crystal	space group	system	method	remark	γ$_{surf}$ [J m-2]
BaSrBiInO6	F-43m	(311) surface	r2SCAN meta-GGA	perhaps lowered by a distortion	1.12
antiperovskite Ni$_3$MgC	-	(100) slab, spin-restricted	DFT (PBEsol)	-	1.83
cubic Ti$_3$SbH	Pm$\bar{3}$m	(111) slab	r2SCAN meta-GGA	-	1.37
rhombohedral GaMg$_2$SbO$_6$	R3	(0001) slab	r2SCAN meta-GGA	may be polar	1.44
tetragonal chromium boride (Cr$_5$B$_3$)	I4/mcm	(213) slab, spin-restricted	r2SCAN meta-GGA	-	3.44
K2GeSe3	P-1	(210) surface	r2SCAN+rVV10	-	0.25
U2Ge3Si3	Pmmm	(010) surface	r2SCAN meta-GGA	-	1.40
SmNi2Sn2 (012) surface	P21/m, No. 11	spin-restricted	r2SCAN meta-GGA	-	1.23
cubic actinium titanium oxide (AcTiO$_3$)	Pm$\bar{3}$m	(210) slab	r2SCAN+rVV10	-	1.54
Nb5Si2As	I4/mcm	(001) surface	r2SCAN meta-GGA	-	2.13
monoclinic zinc molybdenum oxide (ZnMoO$_4$)	C2/m	(110) slab	r2SCAN+U+rVV10	-	0.39
rhombohedral Ca$_7$GeTa$_{12}$O$_{38}$	R3	(10$\bar{1}$1) slab	r2SCAN meta-GGA	-	0.83
tetragonal scheelite VBiO$_4$	-	(101) slab	r2SCAN+rVV10	-	0.64
tetragonal strontium tin oxide (Sr$_2$SnO$_4$)	P4$_2$/ncm	(110) slab	r2SCAN meta-GGA	-	1.09
monoclinic calcium palladium silicide (Ca$_3$Pd$_7$Si$_4$)	C2/m	(20$\bar{1}$) slab	r2SCAN meta-GGA	-	1.04
In2SbAs	I-42d	(110) surface	r2SCAN+rVV10	-	0.61
hexagonal Ho-Tl compound Ho$_5$Tl$_4$	P6$_3$/mcm	(10$\bar{1}$0) slab	r2SCAN meta-GGA	-	1.02
Zr2CuSi2	C2/m	(112) surface	r2SCAN meta-GGA	-	1.91
monoclinic sodium copper oxide (Na$_4$CuO$_3$)	Cc	(310) slab	r2SCAN meta-GGA	may be polar	0.59
orthorhombic Hf-Mo-Tc compound HfMoTc	Imma	(103) slab	r2SCAN meta-GGA	-	2.81
orthorhombic hafnium tantalum carbide (HfTa$_2$C$_2$)	Immm	(001) slab	DFT (PBEsol)	-	3.08
hexagonal Ti$_2$GeN	P6$_3$/mmc	(20$\bar{2}$1) slab	r2SCAN meta-GGA	-	1.63
triclinic strontium niobium oxide (Sr$_6$Nb$_2$O$_{11}$)	P1	(011) slab	r2SCAN meta-GGA	-	1.02
rock-salt ScS	-	(210) slab	r2SCAN meta-GGA	-	0.86